Calculated properties

With rev-vdW-DF2//r2SCAN+rVV10, we obtain for the reaction Hf(NMe2)4 → C8H23HfN4* + H* (by C-H scission; Hf(NMe2)4 = tetrakis(dimethylamido)hafnium) at a full inhibitor layer of N,N-dimethylaniline (bound by PhNMe2 → C8H10N* + ½ H2; 1.9 per nm²) on bare Ru(0001) (1.57 nm² cell) (remark: not checked against measurements; the inhibitors move aside, over an unknown barrier) a TS energy relative to separated reactants of 0.78 eV, a barrier height measured from the adsorbed state of 1.55 eV, an increase in TS energy caused by the inhibitor, relative to the uninhibited surface, each at its best site of 3.61 eV and an energy change of reaction from isolated reactants to adsorbed products of 0.31 eV.
With ωB97M-V//r2SCAN+rVV10, we obtain for MeSH adsorbed on fluorinated monoclinic HfO2(-111), with 18.3 F per nm² (adsorbed without dissociation, 0.76/nm²) (remark: not checked against measurements; the surface is metastable, as it has a lower form; a bond of the surface opens) an adsorption energy (negative if bound) of -0.88 eV.
Calculations on a Si atom (in C3H9Si; bonded to 3 C, and to O of the surface) of the adsorbed product of the step O-H* + SiMe3(NMe2) → O-SiMe3* + HNMe2 on hydroxylated (1-102) surface of α-Al$_{2}$O$_{3}$ with OH coverages of 4.1 nm⁻² (terminal) and 4.1 nm⁻² (bridging) (surface concentration Γ = 0.82 nm⁻²) with r2SCAN ΔSCF on r2SCAN+rVV10 geometries (remark: its lab check passed, but had no case like this; the product may have lower forms) yield an E$_{B}$(Si 2p3/2) (adsorbate-free surface E$_{vac}$ = 0, calibrated to one experimental line) of 105.14 eV.
With ωB97M-V//ωB97X-D3(BJ), we obtain for the gas-phase dissociation CoH2Cl⁺ (rearranged) → CoHCl⁺ (rearranged) + H (remark: not checked against measurements; unsure, as CCSD(T) disagrees) a fragmentation energy at 0 K of 2.24 eV.
Calculations on a self-supporting film (orientation (110), thickness 0.47 nm) of cubic Nb (space group Im-3m, #229) (thickness of 2 atomic planes) with RPBE on rescaled r2SCAN geometries (remark: this method missed its lab check on elements' work functions) yield a work function Φ of 4.29 eV.
Calculations on [Pb(C$_{6}$H$_{4}$O$_{2}$)(H$_{2}$O)$_{2}$] dissolved in water (seesaw, singlet, ligand bound by 2 phenolic O; ligand, in any protonation state: catecholate) with ωB97M-V/SMD//B3LYP-D4 with 12 explicit outer waters yield a total intrinsic atomic orbital (IAO) charge on the outer waters of -0.08 e.
With DFT-HSE06, we obtain for a vacancy of Si in beta-Si3N4 (space group P63/m) (charge 0, spin 1, about Cs symmetry, nucleus: N with 3 Si at 1.74 Å, 2.79 Å from the atom with the most spin, mean of 2 alike) an integrated p spin density inside the atomic PAW sphere of 0.021 electrons.
Calculations on COOH adsorbed on Si-terminated NiSi2(111) with r2SCAN+rVV10//rev-vdW-DF2 (remark: the same calculation in rev-vdW-DF2 missed its lab check) yield a formation energy taking H$_{2}$O(g), CH$_{4}$(g) and H$_{2}$(g) as reference states of 1.90 eV.
Calculations on gaseous GeOF⁺ (cation of: fluorooxogermanium) with ωB97M-V//ωB97X-D3(BJ) yield a multiplicity of the electronic ground state of 1.
With r2SCAN+rVV10//rev-vdW-DF2, we obtain for the reaction Ir(acac)2* → Ir(acac)* + acac* on Al/Ir-terminated IrAl(110) (acac: acetylacetonate) (remark: this method puts whole depositions too far uphill) a reaction energy relative to isolated adsorbed species, without coadsorbate interactions of -0.41 eV.
With RPBE//r2SCAN+rVV10, we obtain for the reaction InCp → In* + C5H5* (InCp = (cyclopentadienyl)indium) on clean (110) facet of Mo (1.12 nm² of surface per supercell) (remark: not checked against measurements) an energy change of reaction from isolated reactants to adsorbed products of -1.93 eV.
With ωB97X-D3(BJ), we obtain for gaseous Zn(OH)⁻ (singlet, anion of: hydroxozinc) a ZPE correction of 0.297 eV.
With r2SCAN+rVV10, we obtain for layered hexagonal (held flat) AlN with Lu on 16.7% of the cation sites (clamped to the wurtzite phase's (0001) plane at -3% biaxial strain, one quasi-random Al40Lu8N48 cell) a volume per cation of 20.65 Å3, a c/a ratio of 1.585 and a mean in-plane stress (tensile positive) of -41.8 GPa.
With HISS, we obtain for an O vacancy near the interface of amorphous SiO2 on amorphous InGaZnO4 (1.2 Å into the amorphous InGaZnO4 from interface 2, at a site bonded to 3 In, Fermi level at the VBM of amorphous InGaZnO4, against O2 molecules) (remark: one site in one model; includes a wider rearrangement of the stack; not converged with the cell's size; a lower structure may be missing; not checked against measurements) a formation energy, charge state +2 of -1.84 eV.
With ωB97M-V//ωB97X-D3(BJ), we obtain for gaseous PdO2 (name: palladium dioxide) (remark: a ground state's spin is unsure; spin-contaminated) a relative electronic energy of the quintet state (triplet = 0) of 0.09 eV.
With r2SCAN on r2SCAN+rVV10 geometries, we obtain for an In atom (bonded to 3 C, and to O of the surface) of intact adsorbed InMe3 on OH-terminated amorphous SiO$_{2}$ (4.1 OH nm⁻²) (surface concentration Γ = 0.69 nm⁻²) (remark: one small patch, and a learned potential made the glass; the surface is metastable, as it has a lower form) a Bader atomic charge q(In) in the electronic ground state of 1.27 e, a Q$_{Bader}$ of In (final state, incl. core-hole charge) of 1.64 e and an adsorbate Bader electron gain in the core-hole state (overstates charge transfer) of 0.10.
Calculations on a Zn atom (neighbours O at 1.85, 1.86 and 2.00 Å; nearest metal Ga at 3.13 Å; 4.3 Å from the defect) at interstitial H (charge 0; as H on metal; nearest metals In at 1.8 Å, Ga at 3.0 Å, Ga at 3.6 Å, Zn at 3.6 Å and Zn at 4.3 Å) in low-density amorphous InGaZnO$_{4}$ (4.75 g/cm³) with DFT-r2SCAN (remark: a learned potential made the glass; the structure isn't a minimum in HSE06; this form is never the stable one in HSE06) yield a s-like net spin within the atom's PAW radius of -0.003 electrons, a p component of the local spin magnetization in the PAW sphere of 0.003 electrons and a n$_{d}$↑ − n$_{d}$↓ in the atom's PAW sphere of 0.018 electrons.
With r2SCAN+rVV10, we obtain for a free-standing (10-10) film of 2 cation layers cut from hexagonal (P-3m1) La2O3 (pristine surface, indexed using lattice parameters 3.9, 3.9 and 6.1 Å) (remark: not checked against measurements; it may have no barrier to the lower form; only metastable) an effective CN in cation plane 1, numbered from the surface inward and averaged over both faces of 4.5.
Calculations on wurtzite GaN with Zn on 8.33% of the cation sites and O on 8.33% of the anion sites (stress-free, one quasi-random Ga44Zn4N44O4 cell, single domain) with DFT-r2SCAN (remark: not checked against measurements) yield a piezoelectric tensor element e33 of 0.75 C/m², a piezoelectric tensor element e31 of -0.41 C/m², a piezoelectric tensor element e15 of -0.29 C/m² and an e$_{31}$,f of -0.60 C/m².
Calculations on a C atom (in C4H10AlO; bonded to H, O and 2 C) of reacted AlMe2(OiPr) (split into C4H10AlClO (with Cl from the slab, with no bond to the surface) and CH3 (on Si)) on (2×1)-reconstructed Si(100) surface with each dimer atom capped by one Cl (surface concentration Γ = 0.85 nm⁻²) with r2SCAN ΔSCF on r2SCAN+rVV10 geometries (remark: its lab check passed, but had no case like this; other products may be lower) yield an E$_{B}$(C 1s) (adsorbate-free surface E$_{vac}$ = 0, calibrated to one experimental line) of 291.15 eV.
Calculations on the B-O bond-breaking reaction in wet etching of borosilicate glass (modeled as a B(OH)$_{2}$-OSi(OH)$_{3}$ cluster) by aqueous NH$_{2}$O⁻ (associative attack at 1 molar etchant, with 3 more water molecules included explicitly) with r2SCAN-D4/SMD//B3LYP-D4 (remark: this method missed its lab check) yield a largest free energy barrier at 25 °C measured from the reactants or any preceding minimum of 43.5 kJ mol⁻¹ and a base-10 logarithm of the per-bond Eyring rate in s⁻¹ at 25 °C and an etchant concentration of 1 mol L⁻¹ of 5.2.
Calculations on MeSH adsorbed on bare W(110) (adsorbed without dissociation, 0.88/nm²) with r2SCAN+rVV10 (remark: at best metastable, as a reacted form is lower in r2SCAN+rVV10) yield a shortest S(adsorbate)-W(surface) bond length of 2.43 Å, a largest change in d(S–H) from the free to the adsorbed molecule of 0.020 Å, a largest change in d(S–C) from the free to the adsorbed molecule of 0.010 Å and a largest change in d(C–H) from the free to the adsorbed molecule of 0.003 Å.
Calculations on the reaction Si-N + HF → Si-F + H-N of one molecule with one Si-N bond in vitreous Si$_{2}$N$_{2}$O (mean of representative bonds, n = 3) with rev-vdW-DF2 on r2SCAN+rVV10 geometries (remark: the same calculation in r2SCAN+rVV10 missed its lab check on reaction energies; a learned potential made the glass; many such bonds gave no path; at some sites the attacked bond doesn't fully break) yield an energy of reaction from the separated gas molecule and glass, negative when energetically favored of 0.40 eV.
With ωB97M-V//ωB97X-D3(BJ), we obtain for the electron-induced dipolar dissociation of gaseous Ti(OH)$_{4}$ into Ti(OH)$_{3}$⁺ and OH⁻ (remark: not checked against measurements) a reaction threshold energy from thermochemistry at 0 K of 10.11 eV.